Computed values

* Ga-Zn-O in the amorphous phase (Ga:Zn at. ratio 2:1), O atom (bonded to 3 Ga; 3.99 Å from the defect) at interstitial H (charge +1; as a hydroxyl; nearest metals Zn at 2.3 Å, Ga at 2.4 Å, Zn at 2.8 Å, Ga at 3.0 Å and Ga at 3.1 Å): HSE06 on r2SCAN geometries (remark: such values missed their lab check; a learned potential made the glass) ¹⁷O quadrupole coupling constant (C_Q) 5.23 MHz
* wurtzite GaN with Ca on 16.7% of the cation sites and Zr on 16.7% of the cation sites, (0001) film at +2% biaxial strain, one quasi-random Ga32Ca8Zr8N48 cell: r2SCAN+rVV10 average QTAIM atomic charge of Ga 1.62 e, average QTAIM atomic charge of Ca 1.46 e, average QTAIM atomic charge of Zr 2.28 e, average QTAIM atomic charge of N -1.70 e
* zincite (ZnO), Ni substitutional on Zn, charge 0, spin 1, about Cs symmetry, nucleus: O with 4 Zn at 1.97 to 1.98 Å, 4.97 Å from the atom with the most spin, mean of 2 alike: HSE ¹⁷O A-tensor eigenvalue of smallest magnitude -0.37 MHz, ¹⁷O HFC principal value Aii (second largest in magnitude) -0.38 MHz, largest-magnitude principal value of the ¹⁷O hyperfine tensor -0.99 MHz, core spin-polarisation contribution to A_iso(¹⁷O) 0.10 MHz
* (2×2)-O/Ru(0001) (0.25 ML, hcp hollow), C atom (bonded to 3 H and Hf) of intact adsorbed Hf(MeCp)2Me(OMe), areal coverage of 0.57 per square nanometer: PBEsol ΔSCF on r2SCAN+rVV10 geometries (remark: not checked against measurements; at best metastable, as a reacted form is lower) core-level C 1s binding-energy shift (relative to C bonded to 3 H and Hf in gaseous Hf(MeCp)2Me(OMe), after adding the adsorbate-free surface's work function) -0.34 eV
* a single Mo adatom at an A step (with a square microfacet) of Os(0001): RPBE (remark: the same calculation in r2SCAN+rVV10 missed its lab check on metal adatoms) adsorption energy at the step foot, relative to the free atom (negative = bound) -6.074 eV
* Ge(100)-(2×1), with one OH and one H on each dimer, and every OH on the same side of the row, band of the Ge-O stretch of OH bonded to Ge (4 modes per cell) at the reacting site before the step O-H* + SiMe3(NMe2) → O-SiMe3* + HNMe2, 1.3 nm² cell: r2SCAN+rVV10 (remark: not checked against measurements) surface-normal component of the infrared intensity per cell 100 km/mol
* monoclinic ZrO2 in P21/c, Cl on O's site next to Ga on Zr's site, charge +1, spin 1/2, on the O site with 3 Zr at a mean 2.09 Å, about C1 symmetry, nucleus: O with 1 Ga at 1.89 Å and 2 Zr at 2.10 to 2.13 Å, 2.72 Å from the atom with the most spin: DD-PBE0 on HSE06 geometries (remark: this charge is never the stable one) isotropic part of the ¹⁷O hyperfine tensor -3.46 MHz, anisotropic ¹⁷O hyperfine coupling constant b (A∥ = a + 2b) -4.26 MHz, quadrupolar coupling constant χ of oxygen-17 -3.59 MHz, Voronoi atomic spin population ρ 0.023 electrons
* clean β-Mo2N(001), etch step NF3(g) → 3 F (each on 1 Mo) + N (on 5 Mo) (NF3 breaking its N-F bond), lateral cell area of 1.44 nm²: r2SCAN+rVV10 (remark: not checked against measurements; its electronic state is in doubt; r2SCAN+rVV10's magnetism here may be an artefact; the surface is metastable, as it has a lower form) reaction energy referenced to the separated reactants -11.66 eV
* a bilayer of PtSSe (Se-Pt-S from the bottom) on H-MoTe2 in AbA BcA stacking, sites lettered from the bottom, anions in capitals, strained to a common lattice: rev-vdW-DF2 (remark: not checked against measurements) absolute VBM position (referenced to the vacuum above) -6.089 eV, CB edge position vs. top vacuum level -5.084 eV
* MoSi2 (molybdenum silicide) in I4/mmm, tetragonal, vanadium substitutional on Si: r²SCAN q_Bader(V) 0.94 e, V magnetic moment 0 μ_B, defect relaxation volume 3.0 Å^3, d_min(V-Si) 2.58 angstrom, d_min(V-Mo) 2.60 angstrom
* the aqueous oxidation of the Ge-H bond of Ge(SiH3)2(OH)-H (a cluster model of SiGe) by H2O2, 3 further explicit waters, etchant at 1 mol/L, multistep oxidation: ωB97M-V/SMD//B3LYP-D4 (remark: this method missed its lab check; probably too high, as this functional overestimates saddles with a long O-O bond; ωB97M-V's barriers for Ge and SiGe are far above those from measured etch rates) gas-phase electronic term ΔE‡_gas of the Gibbs energy of activation at 25 °C 74.3 kJ mol⁻¹, continuum solvation contribution to ΔG‡ at 25 °C 33.4 kJ mol⁻¹, zero-point energy contribution to the Gibbs free energy of activation at 25 °C -3.3 kJ mol⁻¹, ΔH‡_thermal (25 °C, excl. ZPE) 2.4 kJ mol⁻¹, entropic contribution (−TΔS‡) to the Gibbs free energy of activation at 25 °C 44.8 kJ mol⁻¹
* single Ru-for-Nb substitution 1.2 Å under the terminating Si plane of NbSi2(10-12): rev-vdW-DF2 Ru–Nb nearest-neighbour distance 3.03 angstrom
* bare NiAl(110) surface, ordered monolayer of the phosphonic acid C12H27O3P (R-PO(OH)2 → RPO3H* + ½ H2, R = dodecyl), surface density 4.33 molecules per nm², 1 in each cell: rev-vdW-DF2 (remark: this kind of calculation missed its lab check) ML thickness (top atom of uncoated substrate to top atom of film, leaving out H) 15.5 angstrom
* non-crystalline In–Ga–Zn oxide with [In]:[Ga]:[Zn] = 4:2:3, O atom (neighbours Zn at 1.88 Å (which has 3 O), Zn at 1.97 Å (4 O), In at 2.00 Å (4 O); 2.32 Å from the defect) at an O vacancy holding one H (charge 0; as H on metal; the missing O was bonded to 2 In and 1 Zn; nearest metals Zn at 1.9 Å, In at 1.9 Å, In at 2.9 Å, In at 2.9 Å and Ga at 3.2 Å): LAK on r2SCAN geometries (remark: a learned potential made the glass; this form is never the stable one in HSE06) Ns↑ − Ns↓ in the atom's PAW sphere 0.002 electrons, p-electron spin moment of the atom within its PAW sphere 0.053 electrons
* unsupported 6-cation-layer Hf0.5Zr0.5O2 (001) slab cleaved from the tetragonal P42/nmc phase, (hkl) in the 3.6 × 3.6 × 5.2 Å cell setting, Hf/Zr ordered in alternate planes, in-plane εxx = εyy = -1.5%, no adsorbates: LDA on r2SCAN+rVV10 geometries (remark: not checked against measurements; it may have no barrier to the lower form; only metastable) surface formation energy (mean of both faces, relative to the equally strained crystal) 1.69 J m-2, ΔE vs. unstrained bulk m-phase (P21/c) 519.6 meV per cation, magnitude of the vacuum-level offset between the two faces 0.00 eV
* Cd-doped wurtzite ZnO with Cd on 8.33% of cation sites, (0001) epitaxial film, +3% biaxial strain, alloy modeled by one Zn44Cd4O48 SQS: r²SCAN (remark: not checked against measurements) longitudinal acoustic velocity along c (open circuit) 5.67 km s⁻¹